Relaxed structures from a DFT study of an N vacancy near the interface of pseudomorphic Al0.25Ga0.75N on GaN(0001)

They can include metastable forms and reference structures, such as a clean host or a free molecule. Learned potentials proposed many of the starting structures, and made any amorphous part.

A reaction's end (Al20Ga140HN159, charge +2), relaxed in HSE06:
320
Lattice="12.7344 0 0 0 11.0283 0 0 0 25.7721" pbc="T T T"
N -0.001 1.843 0.722
N 3.182 1.84 0.67
N 6.363 1.841 0.71
N 9.548 1.837 0.674
N 1.587 4.594 0.722
N 4.773 4.596 0.713
N 7.952 4.595 0.717
N 11.141 4.596 0.737
N 0 7.355 0.675
N 3.182 7.356 0.713
N 6.365 7.353 0.667
N 9.548 7.357 0.717
N 1.594 10.111 0.713
N 4.772 10.109 0.711
N 7.957 10.108 0.71
N 11.139 10.11 0.713
Ga 1.599 0.922 1.324
Ga 4.769 0.92 1.323
Ga 7.954 0.918 1.319
Ga 11.136 0.92 1.322
Ga 0.004 3.674 1.333
Ga 3.185 3.67 1.324
Ga 6.359 3.674 1.334
Ga 9.537 3.666 1.313
Ga 1.591 6.439 1.323
Ga 4.778 6.437 1.323
Ga 7.948 6.439 1.321
Ga 11.145 6.45 1.313
Ga 0.001 9.193 1.321
Ga 3.184 9.191 1.337
Ga 6.363 9.185 1.322
Ga 9.547 9.197 1.334
N 1.592 0.925 3.294
N 4.771 0.919 3.289
N 7.953 0.918 3.285
N 11.141 0.92 3.294
N 3.178 3.674 3.294
N 6.36 3.674 3.296
N 9.54 3.671 3.312
N 12.725 3.682 3.336
N 1.592 6.435 3.294
N 4.776 6.434 3.29
N 7.954 6.436 3.29
N 11.143 6.444 3.313
N 0.001 9.195 3.288
N 3.183 9.191 3.298
N 6.364 9.186 3.288
N 9.549 9.196 3.297
Ga 11.124 4.605 3.789
Ga -0.001 1.824 3.911
Ga 3.188 1.837 3.921
Ga 6.361 1.835 3.917
Ga 9.542 1.815 3.907
Ga 1.604 4.604 3.912
Ga 4.772 4.598 3.915
Ga 7.936 4.603 3.908
Ga 0.018 7.368 3.909
Ga 3.191 7.356 3.919
Ga 6.361 7.355 3.922
Ga 9.532 7.365 3.909
Ga 1.597 10.112 3.914
Ga 4.776 10.11 3.918
Ga 7.949 10.108 3.913
Ga 11.143 10.107 3.917
N 0.007 1.821 5.897
N 3.189 1.84 5.884
N 6.366 1.837 5.881
N 9.54 1.795 5.871
N 1.609 4.6 5.897
N 4.774 4.599 5.879
N 7.941 4.597 5.874
N 6.371 7.346 5.883
N 0.033 7.381 5.872
N 3.188 7.351 5.883
N 9.541 7.365 5.875
N 1.604 10.114 5.879
N 4.778 10.107 5.881
N 7.95 10.1 5.876
N 11.146 10.109 5.883
N 11.17 4.581 6.027
Ga 1.619 0.905 6.517
Ga 4.779 0.911 6.518
Ga 7.932 0.89 6.519
Ga 11.139 0.906 6.521
Ga 0.101 3.619 6.496
Ga 9.411 3.572 6.498
Ga 3.209 3.669 6.517
Ga 6.343 3.67 6.517
Ga 1.608 6.446 6.521
Ga 4.779 6.434 6.519
Ga 7.954 6.435 6.524
Ga 11.164 6.601 6.499
Ga 0.019 9.222 6.519
Ga 3.193 9.189 6.517
Ga 6.361 9.182 6.519
Ga 9.54 9.212 6.517
H 10.982 4.678 7.031
N 1.591 0.932 8.472
N 4.776 0.917 8.473
N 7.963 0.918 8.472
N 11.151 0.935 8.472
N 3.174 3.67 8.472
N 6.37 3.673 8.474
N 9.571 3.674 8.454
N 1.582 6.42 8.473
N 4.775 6.431 8.474
N 7.965 6.43 8.474
N 11.156 6.417 8.455
N 0.002 9.191 8.473
N 3.18 9.189 8.476
N 6.369 9.188 8.473
N 9.559 9.191 8.474
Ga 0.007 1.806 9.129
Ga 3.195 1.832 9.124
Ga 6.367 1.831 9.122
Ga 9.547 1.827 9.127
Ga 1.628 4.609 9.13
Ga 4.781 4.601 9.125
Ga 7.949 4.601 9.125
Ga 0.009 7.36 9.127
Ga 3.193 7.354 9.123
Ga 6.366 7.354 9.118
Ga 9.541 7.357 9.125
Ga 1.595 10.105 9.126
Ga 4.779 10.107 9.12
Ga 7.955 10.107 9.123
Ga 11.148 10.105 9.125
Ga 11.102 4.619 9.191
N 0.001 1.848 11.057
N 3.186 1.837 11.065
N 6.369 1.834 11.069
N 9.551 1.84 11.064
N 1.584 4.591 11.057
N 4.771 4.596 11.069
N 7.966 4.595 11.067
N 11.145 4.594 11.085
N 3.181 7.347 11.069
N 6.369 7.349 11.064
N 9.556 7.347 11.067
N -0.001 7.354 11.064
N 1.589 10.114 11.07
N 4.778 10.108 11.069
N 7.959 10.109 11.069
N 11.147 10.115 11.069
Ga 1.603 0.919 11.722
Ga 4.777 0.916 11.721
Ga 7.957 0.916 11.722
Ga 11.135 0.919 11.723
Ga 0.007 3.673 11.728
Ga 3.191 3.667 11.722
Ga 6.366 3.673 11.709
Ga 9.536 3.663 11.735
Ga 1.59 6.441 11.723
Ga 4.779 6.435 11.721
Ga 7.956 6.435 11.722
Ga 11.146 6.453 11.736
Ga 0.001 9.194 11.725
Ga 3.186 9.191 11.709
Ga 6.367 9.186 11.72
Ga 9.55 9.193 11.71
N 6.367 3.676 13.647
N 3.182 9.19 13.647
N 9.552 9.19 13.647
N 1.619 0.939 13.668
N 4.745 0.937 13.671
N 7.99 0.937 13.671
N 11.115 0.938 13.668
N 3.181 3.643 13.668
N 9.552 3.642 13.675
N 0 3.676 13.652
N 1.561 6.448 13.668
N 11.173 6.45 13.675
N 4.805 6.451 13.671
N 7.93 6.45 13.671
N 0 9.155 13.672
N 6.367 9.155 13.671
Ga 0 1.838 14.305
Al 3.184 1.838 14.283
Ga 6.367 1.84 14.299
Al 9.55 1.836 14.287
Ga 1.592 4.595 14.305
Ga 4.777 4.595 14.299
Ga 7.954 4.596 14.303
Ga 11.143 4.595 14.307
Al 0.002 7.353 14.288
Ga 3.185 7.355 14.299
Al 6.367 7.353 14.284
Ga 9.548 7.356 14.303
Ga 1.594 10.108 14.299
Ga 4.774 10.108 14.298
Ga 7.96 10.108 14.299
Ga 11.141 10.108 14.3
N 3.182 1.839 16.172
N 9.552 1.838 16.174
N -0.001 1.874 16.25
N 6.367 1.873 16.247
N 1.561 4.578 16.25
N 4.805 4.577 16.247
N 7.929 4.578 16.249
N 0 7.352 16.174
N 3.182 7.387 16.247
N 6.367 7.352 16.172
N 9.551 7.387 16.249
N 1.621 10.093 16.247
N 4.745 10.092 16.247
N 7.989 10.092 16.247
N 11.112 10.093 16.248
N 11.173 4.578 16.251
Ga 1.6 0.924 16.859
Ga 4.767 0.923 16.856
Ga 7.966 0.923 16.858
Ga 11.134 0.923 16.861
Al 0 3.676 16.857
Ga 3.184 3.667 16.859
Al 6.366 3.676 16.853
Ga 9.55 3.667 16.86
Ga 1.584 6.438 16.86
Ga 4.782 6.438 16.857
Ga 7.951 6.438 16.859
Ga 11.15 6.439 16.861
Ga 0 9.183 16.859
Al 3.183 9.191 16.852
Ga 6.367 9.182 16.857
Al 9.55 9.191 16.854
N 6.366 3.677 18.742
N 12.733 3.677 18.745
N 3.182 9.191 18.741
N 9.55 9.191 18.743
N 1.623 0.939 18.812
N 4.742 0.939 18.809
N 7.991 0.939 18.811
N 11.11 0.938 18.813
N 3.182 3.639 18.811
N 9.55 3.639 18.813
N 1.558 6.452 18.812
N 4.807 6.452 18.81
N 7.926 6.452 18.812
N 11.174 6.452 18.813
N -0.001 9.153 18.812
N 6.366 9.153 18.81
Ga -0.001 1.847 19.418
Al 3.183 1.839 19.414
Ga 6.366 1.846 19.415
Al 9.55 1.839 19.416
Ga 1.584 4.592 19.418
Ga 4.781 4.592 19.415
Ga 7.951 4.592 19.416
Ga 11.148 4.592 19.419
Al -0.001 7.353 19.416
Ga 3.183 7.361 19.415
Al 6.366 7.353 19.413
Ga 9.55 7.361 19.417
Ga 1.598 10.106 19.416
Ga 4.768 10.106 19.413
Ga 7.965 10.106 19.415
Ga 11.135 10.106 19.417
N 3.182 1.839 21.305
N 9.55 1.84 21.307
N 6.366 7.353 21.304
N 12.733 7.353 21.307
N 6.366 1.876 21.373
N 12.733 1.877 21.377
N 1.557 4.577 21.377
N 4.806 4.577 21.373
N 7.926 4.577 21.376
N 11.173 4.578 21.378
N 3.182 7.39 21.374
N 9.55 7.39 21.376
N 1.622 10.092 21.374
N 4.742 10.091 21.372
N 7.99 10.091 21.373
N 11.109 10.092 21.375
Ga 1.598 0.924 21.972
Ga 4.766 0.924 21.97
Ga 7.964 0.924 21.971
Ga 11.134 0.924 21.973
Ga 3.182 3.668 21.972
Al 6.365 3.677 21.973
Ga 9.549 3.669 21.974
Al 12.733 3.677 21.977
Ga 1.584 6.438 21.973
Ga 4.781 6.438 21.97
Ga 7.95 6.438 21.971
Ga 11.149 6.438 21.975
Ga -0.001 9.183 21.972
Al 3.182 9.191 21.972
Ga 6.365 9.182 21.969
Al 9.549 9.191 21.973
N 1.623 0.941 23.935
N 4.739 0.94 23.931
N 7.991 0.94 23.933
N 11.107 0.94 23.936
N 3.181 3.638 23.934
N 9.55 3.638 23.94
N 6.365 3.677 23.87
N 12.731 3.678 23.878
N 1.556 6.453 23.936
N 4.808 6.454 23.932
N 7.923 6.454 23.934
N 11.175 6.453 23.941
N -0.001 9.152 23.935
N 3.182 9.191 23.869
N 6.365 9.152 23.93
N 9.549 9.191 23.871
Ga -0.001 1.843 24.526
Al 3.183 1.839 24.535
Ga 6.364 1.843 24.521
Al 9.548 1.837 24.535
Ga 1.587 4.594 24.526
Ga 4.777 4.595 24.523
Ga 7.95 4.594 24.523
Ga 11.144 4.594 24.529
Al 0 7.354 24.536
Ga 3.183 7.359 24.523
Al 6.364 7.354 24.533
Ga 9.547 7.359 24.523
Ga 1.596 10.108 24.523
Ga 4.77 10.108 24.522
Ga 7.96 10.107 24.521
Ga 11.137 10.107 24.523
